Calculated properties

SnPbGe2Si2 (P1) was studied in MS2, where its mean density of states in a window of roughly ±0.4 eV centred on EF equals 0.211 states/eV per atom.